DFT results

## ferroelectric Pca2_1 Hf0.5Zr0.5O2(111) film sandwiched between Ru(0001) electrodes under short-circuit conditions, 6 cation planes thick, ordered alloy, hcp Ru strained to fit the film, abrupt single-domain model, polarization counted from cubic fluorite, with Si in place of all the outermost cations at its top interface, polarized away from the top interface
LDA on r2SCAN+rVV10 geometries results
remark: not checked against measurements; the film became distorted at an interface
top-contact Schottky barrier for electrons minus that of the stoichiometric contact: -0.15 eV

## ferroelectric Pca2_1 Hf0.5Zr0.5O2(001) film sandwiched between Mo(110) electrodes under short-circuit conditions, 8 cation planes thick, ordered alloy, bcc Mo strained to fit the film, abrupt single-domain model, polarization counted from cubic fluorite, with 1/2 O removed for each outermost cation at its top interface, polarized away from the top interface
LDA on r2SCAN+rVV10 geometries results
remark: not checked against measurements
top-contact Schottky barrier for electrons minus that of the stoichiometric contact: -0.13 eV